Calculated properties

compound  system  functional  remark  Ru 3d5/2 BE (vs. E_F, one-point calibration to experiment) [eV]  Ru 3d5/2 chemical shift referenced to the substrate's own Ru 3d5/2 line [eV]
Ru(0001) with 1 ML of H in fcc sites  surface Ru atom (bonded to 2 H and 9 Ru, and to C of the adsorbate; 0.1 Å above the adsorbate-free surface's top heavy atom) beside intact adsorbed C2H2, coverage 0.99 per nm²  RPBE ΔSCF on r2SCAN+rVV10 geometries  at best metastable, as a reacted form is lower; a bond of the surface opens  280.00  0.00